Computed values

IrPt<sub>2</sub>NiAl<sub>4</sub> [No. 42] was studied in GGA-PBEsol, where its density of electronic states g(E) within roughly 0.4 eV on either side of the Fermi level equals 0.342 states/eV per atom.
Within HSE12, Sc3RhGaAl2Ge2 [Amm2] is found to have a density of electronic states g(E) within roughly 0.4 eV on either side of the Fermi level of 0.224 states/eV per atom.